* hexagonal MoN₂ (P6̄m2), pressurized to 5 GPa: r2SCAN volume 9.3 Å³ per atom
* monoclinic Mg₂CoZnCu₂ (C2/m): PBEsol bulk modulus 110 GPa
* orthorhombic HfZrNiSi₃ (Amm2): r2SCAN density 7.029 g/cm³, mean distance to the nearest neighbour 2.536 Å, lattice constant a 3.667 Å, lattice constant b 3.716 Å, lattice constant c 14.31 Å, mean distance from the Zr site to its 10 nearest neighbours 2.769 Å
* orthorhombic Mg₄Bi₆O₁₃ (Amm2): PBEsol (remark: doubtful) hole mass (harmonic mean over directions) 2.156 m_e
* trigonal In₃Ga₃As₄Sb₂ (P3m1): PBEsol shear modulus (Hill average) 28.60 GPa, Young's modulus (Hill average) 73.05 GPa, elastic constant C11 96.71 GPa, elastic constant C12 34.74 GPa, elastic constant C13 29.68 GPa, elastic constant C33 110.3 GPa
* monoclinic LiScI₄ (P2/m): optB88-vdW calculated smallest direct gap 1.419 eV
* tetragonal In₅GaS₈ (I4̄), pressurized to 8 GPa: LDA (remark: doubtful: it relaxed to a cell whose proportions differ from the given one's by over 8%) volume 17.8 Å³ per atom
* orthorhombic TaRh₂ (Cmcm), (010) in-plane biaxial strain of -3.6%: PBEsol volume 14.3 Å³ per atom
* monoclinic In₂BiSbS₄ (P2/m): PBEsol energy of formation -0.34 eV per atom
* tetragonal Co₄Al₄SiGe₃ (I4mm): r2SCAN density of states within about 0.4 eV of the Fermi level 0.347 states/eV per atom, spin polarisation near the Fermi level 22.24 %, highest zone-centre vibration of the computed cell 402.5 cm⁻¹, largest spin moment on one atom 0.641 μB
* cubic TiTa₂Ru (F4̄3m), pressurized to 9 GPa: r2SCAN (remark: without LO-TO splitting) top optical phonon 271 cm⁻¹
* trigonal Cd₂Zn₄Se₃Te₃ (P3m1): PBEsol elastic constant C44 17.80 GPa, Poisson's ratio (Hill average) 0.326, longitudinal speed of sound in a polycrystal 3.725 km/s, transverse speed of sound in a polycrystal 1.891 km/s, elastic Debye temperature 210.4 K
* LiNbO3-type ZnSnO₃ (R3c), uniaxial strain ε = +3% along [11̄00]: r2SCAN lowest optical phonon at the zone centre (negative if imaginary) 106.9 cm⁻¹, mean electronic relative permittivity 4.389, long-wavelength refractive index (mean over directions) 2.095
* rhombohedral K₃Na₃SbAs₂H₃ (R3): DSH calculated band gap 2.07 eV
* alpha-AgAlO₂: HSE06 (remark: doubtful: it includes the strain energy of another functional's geometry) energy of formation -2.07 eV per atom
* tetragonal HfNbRuZn (I4/mmm), +2.25% shear, axes [001] and [110]: r²SCAN+SOC density of states within about 0.2 eV of the Fermi level 0.694 states/eV per atom, energy relative to the unstrained cell 1.593 meV/atom, shear stress 1.413 GPa
* rhombohedral Sr₂CuGa (R3m): PBEsol density of states within about 0.2 eV of the Fermi level 0.845 states/eV per atom, shear modulus (Hill average) 9.41 GPa, Young's modulus (Hill average) 24.69 GPa, elastic constant C11 52.94 GPa, elastic constant C12 20.88 GPa, elastic constant C13 11.64 GPa
* Mg2LaTaSe6 (R-3): r2SCAN (remark: doubtful) mean electronic relative permittivity 10.30, long-wavelength refractive index (mean over directions) 3.210
* rhombohedral SrSnF₆ (R3̄m): PBEsol calculated band gap 4.73 eV
* BaCaZnBi2 (Cmc21): HSE12 calculated smallest direct gap 0.621 eV
* monoclinic Bi₂SbAsSe₂Te₄ (Pm): HSE06+D3(BJ) calculated band gap 0.39 eV
* AgInTe2 (I-42m): PBEsol (remark: doubtful) mean electronic relative permittivity 9.716, long-wavelength refractive index (mean over directions) 3.117 [experimental value: AgInTe2 (I-42d): electronic permittivity 11.9 (298 K); AgInTe2 (chalcopyrite, I-42d): refractive index 3.4]
* tetragonal Zr₂RhNiCu₂Al₂ (P4̄m2): LDA energy of formation -0.58 eV per atom
* rhombohedral Sc₂Se₃ (R3̄m): PET-OMat-S+D3(BJ) (machine-learned potential) energy of formation -1.67 eV per atom
* rhombohedral NaGdSe₂ (R3̄m), (0001) in-plane biaxial strain of -2.4%: HSE06 calculated band gap 2.14 eV
* orthorhombic CdZn₃Se₄ (Pmm2): LDA volume 23.0 Å³ per atom
* rhombohedral KHI₂ (R3̄m): optPBE-vdW (remark: without LO-TO splitting) top optical phonon 711 cm⁻¹
* Mg3Ca (Fm-3m), on the lattice of Mg3La: r2SCAN calculated band gap 0.00 eV
* CaAg5In (I-4m2): PET-OMAD-S (machine-learned potential) shear modulus (Hill average) 25.92 GPa, Young's modulus (Hill average) 70.08 GPa, elastic constant C11 112.4 GPa, elastic constant C12 66.64 GPa, elastic constant C13 51.94 GPa, elastic constant C33 143.4 GPa
* Si4C3Ge (I-42m), +1% uniaxial strain along [110], other dimensions held: PET-OMat-S (machine-learned potential) energy relative to the unstrained cell 1.261 meV/atom, uniaxial stress, positive in tension 3.200 GPa
* Cd2Zn2SeTe3 (P3m1): PBEsol shear modulus (Hill average) 16.70 GPa, Young's modulus (Hill average) 44.70 GPa, elastic constant C11 66.30 GPa, elastic constant C12 34.71 GPa, elastic constant C13 30.99 GPa, elastic constant C33 90.72 GPa
* rhombohedral Au₂Mg₃ (R3̄m): r2SCAN density 7.762 g/cm³, mean distance to the nearest neighbour 2.771 Å, lattice constant a 3.271 Å, lattice constant c 32.34 Å, mean distance from the Mg site to its 12 nearest neighbours 3.101 Å